Simulation summary

gas-phase dissociative electron attachment e⁻ + Ru(EtCp)Me(CO) → RuMe(CO)⁻ + EtCp by r²SCAN-D4//ωB97X-D3(BJ) (remark: not checked against measurements; a ground state's spin is unsure) -> minimum energy thermochemically required for the reaction at 0 K 2.49 eV
reaction Ir(acac)* + O* → Ir* + CH3C(O)2CHC(CH3)O* on Ir(211), acac: acetylacetonate by r²SCAN+rVV10//rev-vdW-DF2 (remark: the same calculation in rev-vdW-DF2 missed its lab check; the barrier may be too low, as DFT didn't follow the whole path; only an estimate, as no saddle converged) -> barrier height from the separately adsorbed reactants 1.74 eV
process HF + SiH(OH)3 → SiF(OH)3 + H2 in the aqueous phase, pure water as a continuum only, non-dissociated solutes at 1 mol/L by r²SCAN-D4/SMD//B3LYP-D4 (remark: checked against only a few measurements; the continuum hydrates HF too weakly) -> free energy of reaction ΔG_r (T = 25 °C) -131.7 kJ mol⁻¹
amorphous In-Ga-Zn-O (In:Ga:Zn = 1:3:2), Zn atom (bonded to 5 O; to 4 O without the defect; 3.66 Å from the defect) at interstitial H (charge -1; as H on metal; nearest metals Zn at 1.6 Å, In at 2.1 Å, Ga at 2.4 Å, Ga at 3.1 Å and Ga at 3.2 Å) by r²SCAN (remark: such values missed their lab check; a learned potential made the glass; usually not the lowest form at this charge; includes a lasting rearrangement of the glass) -> nuclear quadrupole coupling constant C_Q of ⁶⁷Zn 19.8 MHz, EFG tensor asymmetry 0.21
InGaZnO4 (amorphous, quench rate = 270 K/ps), O atom (bonded to 2 In and 2 Zn; 3.88 Å from the defect) at interstitial H (charge -1; as a hydroxyl; nearest metals In at 2.5 Å, In at 2.5 Å, In at 2.8 Å, Zn at 2.8 Å and In at 3.0 Å) by LAK on r²SCAN geometries (remark: such values missed their lab check; a learned potential made the glass; metals trap two of the electrons, and in HSE06 such forms are almost never as stable as charge +1) -> ¹⁷O C_Q 3.28 MHz
reaction Ti(CH3)Cl3* + Si* → Ti(CH3)Cl2* + SiCl* on Si-terminated C54-TiSi2(111) by harmonic transition-state theory on optB88-vdW//rev-vdW-DF2 (remark: the same calculation in rev-vdW-DF2 missed its lab check on barriers; a pose that displaces a surface atom is lower; the barrier may be too low, as DFT didn't follow the whole path) -> base-10 logarithm of the per-site reverse rate constant in s⁻¹ at 300 °C and unit coverages 10.4
a-In-Ga-Zn-O (In:Ga:Zn = 1:1:4) containing an H_i defect, averaged across sites by HISS + transition-state theory with r²SCAN prefactors (remark: a learned potential made the glass; not checked against measurements) -> base-10 logarithm of the transition-state-theory rate (per second) of the lowest-barrier proton migration step to another O, q = +1, 100 °C 5.1, base-10 logarithm of the transition-state-theory rate (per second) of the lowest-barrier proton migration step to another O, q = +1, 250 °C 7.4, base-10 logarithm of the transition-state-theory rate (per second) of the lowest-barrier proton migration step to another O, q = +1, 400 °C 8.7
gallium zinc oxide (amorphous, 1 Ga per 1 Zn), Ga atom (bonded to 4 O; 3.26 Å from the defect) at interstitial H (charge -1; as a hydroxyl; nearest metals Ga at 2.4 Å, Zn at 2.4 Å, Ga at 2.7 Å, Ga at 2.8 Å and Ga at 2.8 Å) by HSE06 on r²SCAN geometries (remark: such values missed their lab check; a learned potential made the glass; metals trap two of the electrons, and in HSE06 such forms are almost never as stable as charge +1; includes a lasting rearrangement of the glass) -> gallium-71 quadrupolar coupling C_Q 12.7 MHz